Computed values

Formula, Space group, Case, Functional, Result
Na2K2H4Se3S, Cm, -, PBE, volume 24 Å³/atom
Si(110) slab, -, "9.6 Å film, hydrogen-capped", LDA, surface energy relative to the bulk and H2 molecules 0.040 J/m²
RbCsClI, P4mm, "neutral chlorine monovacancy, 32-atom cell", r2SCAN, mean outward shift of the defect site's first shell of neighbours 0.195 Å; largest shift of a host atom 0.739 Å
Ag(11-20) slab, R-3m, 7.2 Å film, SCC-DFTB (tight binding), density of states within about 0.2 eV of the Fermi level 0.294 states/eV per atom
AlMgScO4, Imma, -, rigid-ion Morse (force field), volume 11 Å³/atom
EuGe2(11-20) slab, P6/mmm, 6.6 Å film, PBE, net moment 2.3 μB/atom
NiSi2(110) slab, Fm-3m, 9.5 Å film, PBE, density of states within about 0.2 eV of the Fermi level 0.327 states/eV per atom
LaYO3, C2/m, "(001) surface, 17.2 Å film", LDA, mean distance to the nearest neighbour 2.250 Å; distance between the film's outermost nuclei 16.02 Å; shortest distance between two atoms 2.196 Å
HfSiGe, F222, -, SevenNet-0 (machine-learned potential), volume 17 Å³/atom
CuAgBr2(11-20) slab, R3m, 8.4 Å film, PBEsol, calculated band gap 1.0 eV
NbYO4(100) slab, P21, 10.4 Å film, PBE, surface energy 0.8 J/m2
In4Cu, Ccce, -, PET-MAD-S 1.6 (machine-learned potential), lowest optical phonon at the zone centre (negative if imaginary) 25.66 cm⁻¹